Simulation summary

We ran DFT-LDA on VMoS4 (No. 164) and found that its DOS near EF (about ±0.4 eV) is 0.366 states/eV per atom, its spin polarization ratio near the Fermi energy is -7.31 % and its largest atomic spin magnetic moment is 0.366 μ_B.
We ran DFT (PBEsol) on Pb2Si2Ge3C (No. 42) and found that its DOS near EF (about ±0.4 eV) is 0.333 states/eV per atom.
We ran DFT (PBEsol) on NbPbO3 (No. 221) and found that its DOS near EF (about ±0.4 eV) is 0.388 states/eV per atom.
When a substitutional S impurity at the Se site (6-fold site) in Bi3Se4 (No. 166) (6.25% S doping) is calculated with DFT-LDA (remark: doubtful), the DOS near EF (about ±0.4 eV) is 0.344 states/eV per atom.
We ran DFT (PBE) on NiSi2 (Fm-3m) (remark: doubtful) and found that its DOS near EF (about ±0.4 eV) is 0.269 states/eV per atom.
We ran TPSS on W5Ge2Si8 (No. 107) and found that its DOS near EF (about ±0.4 eV) is 0.156 states/eV per atom.
We ran DFT (r2SCAN) on a neutral Ti vacancy defect in HfTi2CN2 (No. 139) (30-atom supercell) and found that its DOS near EF (about ±0.4 eV) is 0.270 states/eV per atom.
We ran GFN1-xTB (tight binding) on a neutral C interstitial in R8 Ge (R-3) (32-atom cell) and found that its DOS near EF (about ±0.4 eV) is 0.191 states/eV per atom.
When a substitutional Au impurity at the Ni site in cubic Laves phase Ni2Hf (1 out of 16) is calculated with DFT (PBE), the DOS near EF (about ±0.4 eV) is 0.788 states/eV per atom.
We ran PBE+D3(BJ) on Bi substituting for Sn in ZrSnSe4 (P2/m) (1 in 4) (remark: doubtful) and found that its DOS near EF (about ±0.4 eV) is 0.259 states/eV per atom.
We ran PBE+rVV10L on MgSc4CdAl2 (R-3m) and found that its DOS near EF (about ±0.4 eV) is 0.677 states/eV per atom.
We ran r2SCAN+rVV10+SOC on a neutral Al vacancy defect in GaAlNb6 (No. 200) (32-atom supercell) and found that its DOS near EF (about ±0.4 eV) is 1.198 states/eV per atom.